Simulation summary

crystal; symmetry; case; method; remark; result
rutile GeO2; P42/mnm; Sn migration by the vacancy mechanism, path: the lowest for long-range travel along one line, on Ge's site, paired with a vacancy of Ge, charge -4; r²SCAN; "a rival form or path lies close; not checked against measurements"; "minimum eigenvalue of ΔPij = Pij(saddle) − ⟨Pij(ground state)⟩, averaged over orientations, P being the elastic dipole tensor (positive for expansion) -12.0 eV; second-largest eigenvalue of the migration dipole tensor P_sad − ⟨Pgs⟩, ground state averaged over its orientations, positive sign for dilation -7.3 eV; highest principal value of the activation elastic dipole tensor (saddle point minus orientation-averaged ground state, positive for expansion) 20.8 eV"
amorphous gallium zinc oxide with an atomic Ga:Zn ratio of 2:1; -; O atom (neighbours Ga at 1.83 Å (which has 4 O), Ga at 1.84 Å (5 O), Zn at 2.16 Å (6 O)), quenched sample no. 1, free of defects, convolved with a 1 eV broadening function, energies calibrated on the observed peak of ZnO; r²SCAN with a full core hole; "such values missed their lab check; a learned potential made the glass"; "oxygen K-edge photoabsorption onset (defined by σ reaching 0.25 Mb) 532.55 eV; normalized first moment of the O K-edge XAS spectrum over 528–548 eV 538.94 eV; location of the 1st of 3 maxima in the O K-edge absorption cross-section 534.5 eV; O K-edge XAS peak position (peak 2 of 3) 538.9 eV; O K-edge photoabsorption peak location (no. 3 of 3) 545.9 eV"